DFT results

formula; symmetry; case; method; result
α-Al2O3; R-3c; Ca on Al's site next to Si on Al's site, charge -2, C1 symmetry; RPBE at r²SCAN's lattice; ⟨d(Si–O)⟩ over 2 O neighbors of the defect Si 1.696 angstrom
monoclinic HfO2; -; niobium substituting for hafnium paired with silicon substituting for hafnium, C1 geometry, q = -1; PBEsol at r²SCAN's lattice; ⟨d(Si–O)⟩ over 2 O neighbors of the defect Si 1.725 angstrom
m-O2Zr; -; silicon substituting for zirconium paired with an oxygen vacancy defect, defect charge 0, O site with CN = 3, C1 point symmetry; PBEsol at r²SCAN's lattice; ⟨d(Si–O)⟩ over 2 O neighbors of the defect Si 1.729 angstrom
cubic O3Y2; Ia-3; silicon substituting for yttrium paired with zirconium substituting for yttrium, C1 geometry, q = -1; DFT-r2SCAN; "⟨d(Si–O)⟩ over 2 O neighbors of the defect Si 1.715 angstrom; total magnetic moment (spin contribution) 1 Bohr magnetons"